Calculated properties

Compound	Symmetry	System	Method	Remark	Result	measured
one added water molecule (whole or as two hydroxyls) in amorphous Ga-Zn oxide (Ga:Zn = 1:2)	-	at a site beside a void where it rests at charge 0 as two hydroxyls, with O bonded to Ga at 1.90 Å, Zn at 2.02 Å, Zn at 2.43 Å, and O bonded to Zn at 1.96 Å, Zn at 1.97 Å, Fermi level at the conduction band minimum, against water vapour	DD-PBE0	a learned potential made the glass; not checked against measurements, and a related check on crystals missed; without dispersion; one site in one model	E_f (q = 0) -0.60 eV	-
monoclinic hafnium dioxide	-	interstitial Li, net spin 1 μB at charge 0 and 0 μB at charge -1	DD-r²SCAN	one charge is never the lowest (negative U)	mass-weighted structural difference ΔQ = (Σ m_i ΔR_i²)^½ between charge states 0 and -1 2.68 amu^½ Å; ΔR_max between charge states 0 and -1 0.16 Å	-
gaseous MnCpF	-	name: (cyclopentadienyl)fluoromanganese	ωB97M-V//ωB97X-D3(BJ)	spin-contaminated	contribution of carbon 2p atomic orbitals to the molecular orbital that loses an electron on vertical ionization 80 %; contribution of manganese 3d atomic orbitals to the molecular orbital that loses an electron on vertical ionization 15 %; √⟨r²⟩ of the orbital emptied upon vertical ionization 1.8 Å	-
3C-silicon carbide	F-43m	Ga replacing C	HSE06	not checked against measurements	E(+1/+2) - E_VBM 0.76 eV; E_CBM - E(+1/+2) 1.46 eV; E(0/+1) - E_VBM 1.18 eV; E_CBM - E(0/+1) 1.05 eV; E(−1/0) - E_VBM 1.65 eV; E_CBM - E(−1/0) 0.58 eV	SiC (3C, F-43m): defect level above the valence band 0.344 eV (for Ga, 300 K, acceptor)
gaseous LaF2⁻	-	singlet, anion of: lanthanum difluoride	ωB97X-D3(BJ)	the ion may have a lower form	zero-point vibrational energy 0.066 eV	-
transfer of one chlorine atom from adsorbed Mo(NH)Cl2 to the Mo/N-terminated β-Mo2N(001) surface to leave adsorbed Mo(NH)Cl	-	-	RPBE//rev-vdW-DF2	this method puts whole depositions too far uphill	ΔE_rxn (species adsorbed separately) -0.34 eV	-
the reaction Ti(NH3)Br* → TiBr* + NH3* on N/Ti-terminated TiN(100)	-	-	harmonic transition-state theory on RPBE//rev-vdW-DF2	a lower minimum than the products' lies just after the saddle	log10 of the reverse rate constant in s⁻¹ at 300 °C, per site at unit coverages 10.9	-
the reaction CH3CH2C(C)O* → CH3CHC(C)O* + H* on Ru(10-15)	-	-	harmonic transition-state theory on r²SCAN+rVV10//rev-vdW-DF2	the same calculation in rev-vdW-DF2 missed its lab check on barriers	decadic logarithm of the forward rate coefficient in s⁻¹ at 200 °C 9.6; decadic logarithm of the forward rate coefficient in s⁻¹ at 300 °C 10.2; decadic logarithm of the forward rate coefficient in s⁻¹ at 400 °C 10.5; log10 of the reverse rate constant in s⁻¹ at 300 °C, per site at unit coverages 5.8	-
W(NtBu)2(NMe2)2 adsorbed on bare Ge(100), with buckled dimers (p(2×2))	-	coverage 0.39 per nm², intact	rev-vdW-DF2//r²SCAN+rVV10	the same calculation in r2SCAN+rVV10 missed its lab check	energy of adsorption, negative when adsorption is favorable -1.76 eV	-
homogeneous gas-phase ligand-transfer reaction MoOF4 + SiH3N(CH3)2 → MoO(N(CH3)2)F3 + SiH3F	-	-	ωB97M-V//ωB97X-D3(BJ)	not checked against measurements	enthalpy of reaction at 298 K -69.3 kJ/mol; Gibbs free energy of the products relative to the reactants at 100 °C and 1 bar -68.2 kJ/mol; Gibbs free energy of the products relative to the reactants at 200 °C and 1 bar -67.2 kJ/mol; Gibbs free energy of the products relative to the reactants at 300 °C and 1 bar -66.1 kJ/mol; Gibbs free energy of the products relative to the reactants at 400 °C and 1 bar -64.8 kJ/mol	-
180° domain boundary on (11-20) in wurtzite Al0.833Lu0.167N	-	the armchair inversion boundary, one random arrangement of 240 sites	PBEsol on r²SCAN+rVV10 geometries	not checked against measurements; the path didn't fully converge	average activation energy per unit wall area for moving a flat domain wall by one step 229 mJ/m²	-
bare, unpassivated (110) NiAl	-	O atom (bonded to H and C, and to Al of the surface) of intact adsorbed HCOOH, coverage 1.08 per nm²	r²SCAN ΔSCF on r²SCAN+rVV10 geometries	its lab check passed, but had no case like this	O 1s BE (vs. E_F, one-point calibration to experiment) 532.73 eV	-
amorphous InGaZnO4	-	O atom (bonded to 1 In, 2 Ga and 1 Zn; 2.58 Å from the defect) at an O vacancy holding two H (charge +2; as one H on metal and a hydroxyl; the missing O was bonded to 1 In, 1 Ga and 1 Zn; nearest metals Zn at 1.9 Å, Ga at 2.0 Å, In at 2.5 Å, Ga at 2.7 Å and Ga at 3.1 Å)	r2SCAN	such values missed their lab check; a learned potential made the glass; the sign means little, as η is near 1	NQCC C_Q for ¹⁷O -3.68 MHz; quadrupolar asymmetry parameter η_Q 0.96	-
gas-phase dissociation TeHPh⁻ → TeH⁻ + Ph	-	-	ωB97M-V//ωB97X-D3(BJ)	not checked against measurements; the ion is at best metastable	dissociation energy at 0 K 0.54 eV	-
wurtzite GaN	P63mc	Si on N's site, net spin 0 μB at charge +5 and 1 μB at charge +4	HISS + one-dimensional multiphonon theory with HSE06 coupling	it has rearranged away from the named sites; one charge is never the lowest (negative U); the same atoms are lower as another defect; an unsure charge correction; the carrier changes its orbital on the way; the repulsion is overstated; such values missed their lab check badly, and real capture can be far faster	hole trapping cross-section at 300 K, direct multiphonon mechanism, trap charge +4 before capture 1.2e-22 cm²	-
isolated neutral Xe–Cs atom pair	-	lowest electronic state found, head-on collision, by centre-of-mass energy	scalar-relativistic MP2	not checked against measurements	r_min at 1 eV 2.974 Å; r_min at 3 eV 2.613 Å; r_min at 10 eV 2.198 Å; r_min at 30 eV 1.813 Å; r_min at 100 eV 1.393 Å; r_min at 300 eV 1.055 Å	-
bare Pt(111) surface	-	butylphosphonic acid adsorbed, 1.07 nm² cell	r²SCAN+rVV10	its electronic state is in doubt	shortest O–Pt distance between the molecule and the surface (O in the molecule, Pt in the surface) 2.14 Å; Δd_max(O–H)/d_0 upon adsorption 3 %; Bader net charge of the adsorbate 0.09 e	-
hydrogenated amorphous silicon nitride (SiN:H) with 20% H (modelled as Si44N62H26)	-	one He atom, at one cell's bottleneck, in a ring of 9 Si and 9 N atoms, centred 1.5 Å from the nearest atom of the undisturbed glass, closest contact He to H 1.73 Å	PBE0-D3(BJ) on r²SCAN+rVV10 geometries	not checked against measurements; the glass is a bond-switching model	permeation activation energy E_P (maximum along the most favorable pathway through the glass, measured from the free gas) 0.43 eV; diffusion barrier (highest point on the lowest-barrier path through the glass, relative to the lowest-energy site) 0.42 eV	-
gaseous SiCl2(OH)2⁺	-	doublet, cation of: dichlorodihydroxysilane	ωB97X-D3(BJ)	-	center-to-ligand Si-Cl separation 2.086 Å; center-to-ligand Si-O separation 1.579 Å; Cl–Si–Cl angle 79 °; Cl-Si-O bond angle (min.) 112 °; largest Cl–Si–O bond angle 116 °; O–Si–O angle 117 °	-
gaseous SbF2	-	name: antimony difluoride	ωB97M-V without VV10//ωB97X-D3(BJ)	not checked against measurements	static electronic polarizability (α_xx + α_yy + α_zz)/3 5.80 Å^3	-
bare Cu(111) surface	-	bis(ethylcyclopentadienyl)ruthenium adsorbed on a full inhibitor layer of ethanol (bound by EtOH → C2H5O* + ½ H2; 4.7 per nm²), 1.48 nm² cell	rev-vdW-DF2//r²SCAN+rVV10	not checked against measurements	molecular adsorption energy (negative if bound) -0.51 eV	-
gaseous WO2(NH2NH)Cl	-	-	ωB97X-D3(BJ)	-	permanent electric dipole moment (μ) 6.42 D	-
hydroxylated wurtzite ZnO(0001), with 5.6 bridging OH per nm²	-	B atom (in BCl; bonded to Cl, and to 2 O of the surface) of reacted BCl3 (split into BCl (on O) and 2 × Cl (on Zn)), coverage 0.92 per nm²	PBEsol ΔSCF on r²SCAN+rVV10 geometries	not checked against measurements; the slab has an unscreened polarization field; other products may be lower	B 1s binding energy shift relative to B bonded to 3 Cl in gas-phase BCl3 -4.17 eV	-
N_O in amorphous In-Ga-Zn-O (In:Ga:Zn = 1:4:1)	-	at an O site originally bonded to Ga at 1.82 Å, Ga at 2.03 Å, Ga at 2.18 Å, In at 2.34 Å	HISS	a learned potential made the glass; not checked against measurements, and a related check on crystals missed; a single hole may be bound too weakly; one site in one model	E_CBM - E(0/+1) 2.02 eV; E_CBM - E(−1/0) 1.79 eV; E(0/+1) - E_VBM 2.05 eV; E(−1/0) - E_VBM 2.28 eV	-
bulk GaAs (F-43m) in which 3.12% of the gallium sites are occupied by silicon (impurity density 6.9×10²⁰ cm⁻³)	-	periodic array of neutral dopants, at the undoped r2SCAN lattice, no spin-orbit coupling	r2SCAN	the same calculation in HSE06 missed its lab check	computed band-gap change ΔE_g for jellium electron doping of the pure host to the same carrier concentration -0.004 eV	-
(111)-oriented diamond with hydrogen termination (one H per topmost C)	-	band of the bend of CH bonded to three C (mixed with the motion of the slab's own bonds; 10 modes per cell) at the reacting site before the step C-H* + MoO2Cl2 → C-MoO2Cl* + HCl, 0.9 nm² cell	PBEsol	-	ω_harm (intensity-weighted mean) 1196 1/cm	-
Nb_W in free-standing monolayer 2H-WS2 under 2% biaxial tensile strain	-	-	rev-vdW-DF2	a lower bound, as the guest's own compounds aren't counted; not checked against measurements	E^f(q = 0) at the W-rich limit, Nb chemical potential set by bulk bcc Nb -0.77 eV; E^f(q = 0) at the S-rich limit, Nb chemical potential set by bulk bcc Nb -3.23 eV	-
Pca2₁ HfO2 with 3.12% Sr on cation sites, compensated by vacancies on 1.56% of O sites	-	(111) film at -2% biaxial strain, one quasi-random Hf31SrO63 cell, uniform polarization reversal with oxygen crossing the cation planes, through Pbcm	r²SCAN+rVV10	-	mean anion displacement relative to the cations 0.647 Å; path-averaged Z* per anion -2.04 e	-
gas-phase reaction SiCl3OCH(CH2N(CH3)2)(CH3) → CH3CHCHN(CH3)CH3 + SiCl3OH	-	-	r²SCAN+rVV10//PBE0-D3(BJ)	not checked against measurements	reaction enthalpy at 298 K 48.1 kJ/mol	-
Pbcn Hf0.5Zr0.5O2 (011) slab in vacuum (3 cation layers)	-	indexed on a 4.9 × 5.7 × 5.2 Å cell, Hf and Zr in alternate planes, bare	LDA on r²SCAN+rVV10 geometries	not checked against measurements; it may have no barrier to the lower form; only metastable	surface energy σ (mean of both faces) 1.95 J/m²; relative energy ΔE referenced to monoclinic P21/c bulk 1746.6 meV per cation; absolute difference in E_vac between the top and bottom surfaces 0.41 eV	-
bare GaAs(110)	-	C atom (bonded to 2 H, O and C) of intact adsorbed EtOH, coverage 0.74 per nm²	r²SCAN ΔSCF on r²SCAN+rVV10 geometries	not checked against measurements; less sure, as electrons probably drifted into a level that the hole pulls down	core-level C 1s binding-energy shift (relative to C bonded to 2 H, O and C in gaseous EtOH) -0.39 eV; final-state (screening) part of the C 1s shift (relative to C bonded to 2 H, O and C in gaseous EtOH) -1.81 eV	-
bulk SiGe (F-43m) in which 3.7% of the silicon sites are occupied by indium (impurity density 8.7×10²⁰ cm⁻³)	-	ordered alloy, periodic array of neutral dopants, at the undoped r2SCAN lattice, no spin-orbit coupling	LAK on r²SCAN geometries	not checked against measurements	Fermi level depth below the valence band maximum (undoped host, rigid-band approximation, same hole concentration) 0.321 eV; DOS(E_F) of the pristine host under equivalent rigid-band hole doping 4.4e+21 per eV per cm³	-